{"compound": "AlNb2C MAX phase", "space_group": "P6_3/mmc, no. 194", "system": "B dopant on a C site, 12.5% B", "method": "DFT (PBE)", "D(E) averaged from about 0.4 eV below to about 0.4 eV above EF [states/eV per atom]": 0.370}
{"compound": "SnMg2SiO6", "space_group": "R3, no. 146", "method": "HSE06@PBE", "calculated electronic band gap [eV]": 5.32}